DFT results

At the r2SCAN level, the neutral nitrogen vacancy (V(N)) in CrHf₂N₄ (Pnma) shows a change of the net moment by a vacancy of 2.66 μB.
At the r2SCAN level, the neutral oxygen vacancy (V(O)) in Hf₂O(AsO₄)₂ (Cmce) shows a change of the net moment by a vacancy of 0.00 μB.